First-principles data

DFT-HSE06 predicts that intermetallic ZrNiAl [P-62m, No. 189] (r2SCAN-relaxed structure) has an average carrier speed at the Fermi level of 5.26 ×10⁵ m/s.